DFT results

Compound; Space group; Case; Method; Remark; Electron work function [eV]
tetragonal intermetallic Hf4PdCu(110) surface; P4/mmm, No. 123; 6.7 Å thin film; hybrid DFT (HSE06); -; 3.85
tetragonal intermetallic Zr3Au2In(110) surface; P4/mmm, No. 123; 8.7 Å thin film; r2SCAN+SOC; -; 3.87
Hf2Ti2C3N; R-3m; (11-20) surface, 6.3 Å film; DFT-PBEsol; -; 3.39
orthorhombic ScGe2 (scandium germanide); Cmcm, No. 63; (001) face, 7.6 Å thin film; BEEF-vdW; -; 4.33
tetragonal intermetallic AgCu3(110) surface; P4/mmm, No. 123; 7.6 Å thin film; DFT (r2SCAN); -; 4.45
monoclinic NbWS3Se; Pm, No. 6; nanosheet, 1-layer-thick film; r2SCAN+rVV10; doubtful; 5.75
monoclinic intermetallic Mn2Pd6Ag(001) surface; C2/m, No. 12; 7.8 Å thin film; hybrid DFT (HSE06); not the ground state; 4.71
intermetallic La2AgCu; -; (110)-cut slab, roughly 8 angstroms thick; v2-sregTM; -; 3.08
tetragonal CaNiSiGe2(100) surface; I4mm, No. 107; 6.3 Å thin film; DFT (r2SCAN); -; 4.16
intermetallic WCu4Al3; -; (110)-cut slab, around 8 angstroms thick, outermost aluminum swapped out for platinum; optB86b-vdW; -; 4.97
tetragonal intermetallic SrNi4Sn2(101) surface; I4/mcm, No. 140; 13.7 Å thin film; DFT-PBEsol; -; 3.75
tetragonal intermetallic TiNi2Al5(100) surface; I4/mmm, No. 139; 9.8 Å thin film; r2SCAN+rVV10; -; 4.58
rhombohedral intermetallic Co2CuSn4(10-11) surface; R-3m, No. 166; 3.5 Å thin film; hybrid DFT (HSE06); -; 4.27
rhombohedral Hf6InN (hafnium indium nitride); R-3, No. 148; (11-20) face, 8.4 Å thin film; r2SCAN+SOC; -; 3.67
orthorhombic ordered Zr0.5Ti0.5PtSi(010) surface; Pmc2_1, No. 26; 22.3 Å thin film; DFT (r2SCAN); -; 3.84
monoclinic intermetallic Nb2Al3(100) surface; C2/m, No. 12; 10.4 Å thin film; DFT-PBEsol; -; 4.13
Rh8Pd; I4/mmm; (100) surface, 8.0 Å film; hybrid DFT (HSE06); -; 4.29
AuZn; P213; (001) surface, 7.5 Å film; HISS+SOC; -; 4.78
CmAs; -; (001) film, about 12 Å thick; PBEsol+U; -; 3.85
tetragonal intermetallic CaMgYZn(110) surface; P4mm, No. 99; 5.0 Å thin film; r2SCAN+SOC; -; 3.02
orthorhombic RhPt2B (rhodium platinum boride); Pmmn, No. 59; (100) face, 4.2 Å thin film; hybrid DFT (HSE06); -; 5.03
cubic intermetallic NbRuNiAl(110) surface; F-43m, No. 216; 10.7 Å thin film; HISS; -; 4.42
orthorhombic intermetallic Ti2PtAl3(010) surface; Cmmm, No. 65; 12.0 Å thin film; hybrid DFT (HSE06); -; 4.12
La6GaSn2; P-62m; (10-10) surface, 21.2 Å film; DFT (r2SCAN); -; 2.62